| Crystal | Space group | System | Functional | Result |
|---|---|---|---|---|
| Sr2TaNbN2O4 | P4cc | - | hybrid DFT (HSE06) | calculated minimum direct band gap 2.796 eV |
| COS | R3m | at 6 GPa | DD-r²SCANH | calculated minimum direct band gap 6.935 eV |
| Ag3Cd2PO6 | C2/m | - | DFT (r2SCAN) | Voigt–Reuss–Hill shear modulus 32.50 GPa; VRH-averaged elastic modulus E 89.94 GPa; Poisson's ratio (Hill) 0.384; polycrystalline longitudinal sound velocity 4.959 km s⁻¹; transverse elastic wave velocity in the polycrystal 2.155 km s⁻¹ |
| ScNi2InN | P4/mmm | - | DFT (r2SCAN) | electronic DOS in a window of about ±0.2 eV centered on the Fermi energy 0.606 states/eV per atom; Voigt–Reuss–Hill shear modulus 56.24 GPa; VRH-averaged elastic modulus E 149.5 GPa; C11 200.8 GPa; C12 134.7 GPa; C13 74.14 GPa |